RbK2ScBr6 (R3) by rev-vdW-DF2 (remark: doubtful) -> orientationally averaged effective hole mass (harmonic average) 7.808 m_e
HfAuMg2 (F-43m) by r2SCAN -> formation energy per atom -0.2 eV/atom
Al3Mg3Sb3SO2 (Cm) by PBEsol -> isotropic shear modulus μ (Hill approximation) 14.22 GPa, VRH-averaged elastic modulus E 39.23 GPa, isotropic Poisson ratio (VRH) 0.379, longitudinal wave velocity of the polycrystalline aggregate 4.464 km s⁻¹, transverse wave speed cT in a polycrystalline solid 1.969 km s⁻¹, ΘD (elastic) 236.2 K
gallium vanadate (P2/c) by HSE06 (remark: without LO-TO splitting) -> highest phonon wavenumber at q = 0 (without LO–TO splitting) 869 1/cm